Calculated properties

HSE gives Ni5PtPdCo2 [P-1, triclinic] (P-1 ordering, 100% unlike pairs) (remark: doubtful: the cells may be in different spin or electronic states, so their differences needn't come from the stated change) a N(E) within ~0.4 eV of EF of 0.301 states/eV per atom, a spin polarization around the Fermi energy of -34.24 % and a largest single-site spin moment (m_max) of 2.248 μB. HSE gives WMnSrO6 [P312, trigonal] a calculated Eg of 3.85 eV. GGA-PBEsol gives Y2CuAgSe4 [C2/m] (C2/m order with 0% unlike pairs) an enthalpy of formation of -1.21 eV per atom. DFT-LDA gives Al2PtTi [P4/mmm, tetragonal] an enthalpy of formation of -0.73 eV per atom. PET-OMAD-S (machine-learned potential) predicts that Bi4In2Ba3 [C2/m, monoclinic] has a Hill-averaged shear modulus GH of 11.20 GPa, a Young's modulus (Voigt–Reuss–Hill average) of 29.13 GPa, a Poisson's ratio (Voigt–Reuss–Hill average) of 0.301, a longitudinal sound velocity vl (polycrystalline) of 2.320 km s⁻¹, a polycrystalline transverse sound velocity of 1.238 km s⁻¹ and a Debye temperature from elastic constants of 123.2 K. GGA-PBEsol predicts that RuSc6Te2 [P-62m, hexagonal] has an enthalpy of formation of -0.76 eV per atom. GGA-PBEsol predicts that AlInSb2 [Cm, monoclinic] has an enthalpy of formation of 0.02 eV per atom. HSE predicts that BiGaPt2Zr2 [I-42d, tetragonal] (+1% biaxial strain parallel to (110)) has a calculated minimum direct band gap of 1.177 eV, a hole conductivity effective mass (directional harmonic mean) of 0.407 m0, an E_strained − E_unstrained of 3.144 meV/atom and an average in-plane stress (tensile positive) of 2.339 GPa. SOGGA gives an atomically thin sheet of SnWSeS3 (same cell size and shape as WReSeS3) a WF of 5.26 eV. r2SCAN+D3(BJ) gives V2ZrHfC2N2 [C2/m, monoclinic] a N(E) within ~0.4 eV of EF of 0.503 states/eV per atom, a spin polarization around the Fermi energy of 55.51 % and a largest single-site spin moment (m_max) of 1.760 μB. vdW-DF-cx gives tantalum disulfide (TaS2) [Fmm2, orthorhombic] (same cell size and shape as CrS2) a N(E) within ~0.2 eV of EF of 0.847 states/eV per atom and an average Fermi velocity of 2.551 10⁵ m/s. HSE gives Zn5Mg2STe6 [Cm, monoclinic] (same cell size and shape as Mg2Cd5STe6) a nearest-neighbor distance averaged over all atoms of 2.703 Å and a mean distance between the zinc site and the 4 closest atoms of 2.754 Å. GFN1-xTB (tight binding) gives Al4P3As [R3m, rhombohedral] (remark: without LO-TO splitting) a highest-frequency Γ mode without LO–TO splitting of 423 cm-1. GGA-PBEsol gives InYAl2N4 [P3m1] (-1.5% biaxial strain in the (0001) plane) a perpendicular strain ε⊥ along the (0001) normal of 1.194 %. GGA-PBEsol predicts that Mg3TeSe2 [Immm, orthorhombic] (under biaxial strain of +2% in the (010) plane, other dimensions fixed) has a hole conductivity effective mass (directional harmonic mean) of 0.493 m0, an E_strained − E_unstrained of 7.365 meV/atom and an average in-plane stress (tensile positive) of 2.577 GPa. MACE-MPA-0 (machine-learned potential) predicts that PtPdLaGe2 [F222, orthorhombic] (F222 atomic arrangement) (remark: doubtful: the cells may differ in a second way, such as a distortion that only some of them made, so their differences needn't come from the stated change) has an energy relative to the I-4m2 ordering of 1.208 meV/atom.